DFT results

BaAcPd2P2 in P21, No. 4, (001) slab
functional: DFT (r2SCAN)
work function: 3.05 eV

Ba3PtO in Pnma, No. 62, (100) slab
functional: r2SCAN+rVV10
work function: 2.54 eV

MoAl12 in Im-3, No. 204, (110) slab
functional: DFT (r2SCAN)
work function: 4.02 eV

La2AsTe in P4/mmm, No. 123, (110) slab
functional: DFT (PBE)
work function: 2.97 eV

Ba2IrGa in P-3m1, (10-10) surface
functional: DFT (r2SCAN)
work function: 1.84 eV

Zr2AlN in P63/mmc, No. 194, (10-12) slab
functional: r2SCAN+rVV10
work function: 3.48 eV

CuAu-I-type MnNi, (101) slab
functional: DFT (PBE)
work function: 4.90 eV

Rb4LiSiO4 in I-4, (100) surface
functional: DFT (PBE)
work function: 1.42 eV

BaPtP in P213, No. 198, (100) slab
functional: DFT (r2SCAN)
work function: 2.99 eV

PdPtCu in C2/m, (100) surface
functional: DFT (r2SCAN)
work function: 5.26 eV

NiPtBe2 in Fm-3m, No. 225, (111) slab, no spin
functional: DFT (PBE)
work function: 4.74 eV

LuGa3 in Pm-3m, No. 221, (211) slab
functional: DFT (PBE)
work function: 3.86 eV

DyNiGe2 in Cmcm, (110) surface, no spin
functional: DFT (r2SCAN)
work function: 3.46 eV

CaSi2 in I41/amd, (213) surface
functional: DFT (r2SCAN)
work function: 3.43 eV

L12 NiPt3 in Pm-3m, No. 221, (111) slab
functional: DFT (PBE)
work function: 5.48 eV

Pd2ZrIn in Fm-3m, (110) surface
functional: DFT (r2SCAN)
work function: 4.03 eV